DFT results

DFT (r2SCAN) predicts that EuIr2B2 (space group No. 70) has an electrons per atom (filled shells, B 2p) of 2.4 and a band centre from the Fermi level (filled shells, B 2p) of -4.37 eV.
DFT (r2SCAN) gives CaMn3Ge2 (space group No. 194) a nearest neighbours (Mn–Ge) of 2.53 Å, a nearest neighbours (Mn–Mn) of 2.68 Å and a nearest neighbours (Ca–Ge) of 3.12 Å.